First-principles data

At the PBEsol level, a neutral Rb vacancy (V_Rb) in RbK4CuO2Se (P4/mmm, tetragonal) (relative to the pure elements, supercell of 36 atoms) shows a ΔE$_{f}$ of 1.44 eV.
According to MACE-MPA-0+D3(BJ) (machine-learned potential), a neutral In vacancy (V$_\text{In}$) (site 6 of 8) in In$_{8}$Te$_{4}$Se$_{3}$S (Pm) (relative to the pure elements, supercell of 32 atoms) has a ΔE$_{f}$ of 2.26 eV.
At the r²SCAN+rVV10 level, a neutral Si-on-Fe antisite (Si$_\text{Fe}$) (site 3 of 6) in Fe$_{14}$CoSi (Cmmm) (relative to the pure elements, supercell of 32 atoms) shows a ΔE$_{f}$ of -0.95 eV.
At the PBEsol level, a neutral I vacancy (V$_\text{I}$) in Sr$_{2}$PtI (P2$_{1}$/m) (relative to the pure elements, supercell of 32 atoms) shows a ΔE$_{f}$ of 3.31 eV.
At the HSE06 level, neutral interstitial Sb (Sb$_\text{i}$) in InGa$_{7}$PSb$_{7}$ (Cm) (relative to the pure elements, supercell of 32 atoms) (remark: doubtful: it includes the strain energy of another functional's geometry) shows a ΔE$_{f}$ of 3.37 eV.
According to vdW-DF3-opt1, a neutral Nb-on-Ti antisite (Nb$_\text{Ti}$) in TiNb$_{2}$Pt (P4$_{2}$/mmc) (relative to the pure elements, supercell of 32 atoms) (remark: doubtful: it includes the strain energy of another functional's geometry) has a ΔE$_{f}$ of 0.34 eV.
According to PET-OMat-S (machine-learned potential), a neutral Si interstitial in La2CoSi (R3m) (28-atom cell, from the pure elements) has a ΔE$_{f}$ of -0.89 eV.
At the PBEsol level, a neutral Bi vacancy (V$_\text{Bi}$) in MgCo$_{2}$BiO$_{6}$ (R3) (relative to the pure elements, supercell of 40 atoms) (remark: doubtful) shows a ΔE$_{f}$ of 3.70 eV.
According to HSE06, a neutral bromine self-interstitial in CsMgBr3 (cesium magnesium bromide) (P63/mmc) (relative to the pure elements, supercell of 30 atoms) (remark: doubtful: it includes the strain energy of another functional's geometry) has a ΔE$_{f}$ of 1.50 eV.
According to PET-OMat-S (machine-learned potential), a neutral Al vacancy in Y8GaAl2 (P-1) (33-atom cell, from the pure elements) has a ΔE$_{f}$ of 1.76 eV.
According to LDA, a neutral Zn-on-Ag antisite (site 4 of 4) in Ag9Zn2Ga (P4/mmm) (24-atom cell, from the pure elements) (remark: doubtful: it includes the strain energy of another functional's geometry) has a ΔE$_{f}$ of 0.05 eV.
According to PET-OMAD-S (machine-learned potential), a neutral Sc vacancy (V$_\text{Sc}$) in Mg$_{2}$ScSn (P4/mmm) (relative to the pure elements, supercell of 32 atoms) has a ΔE$_{f}$ of 1.64 eV.
According to HSE06, a neutral Ni vacancy (site 1 of 2) in AgNiSO4F (P-1) (32-atom cell, from the pure elements) (remark: doubtful: it includes the strain energy of another functional's geometry) has a ΔE$_{f}$ of 6.25 eV.
According to N12, a neutral vanadium-on-Sb antisite (next to 10 Ti) in Ti$_{10}$VSb$_{5}$ (C2) (relative to the pure elements, supercell of 32 atoms) (remark: doubtful: it includes the strain energy of another functional's geometry) has a ΔE$_{f}$ of 2.92 eV.
According to MACE-MPA-0 (machine-learned potential), a neutral Sn vacancy (V$_\text{Sn}$) (6-fold site) in Co$_{3}$Sn$_{2}$S$_{2}$ (R-3m) (relative to the pure elements, supercell of 28 atoms) has a ΔE$_{f}$ of 1.74 eV.
At the PBEsol level, the neutral N interstitial (N$_\text{i}$) in HfPd$_{9}$Bi$_{2}$ (P4/mmm) (relative to the pure elements, supercell of 24 atoms) shows a ΔE$_{f}$ of 1.26 eV.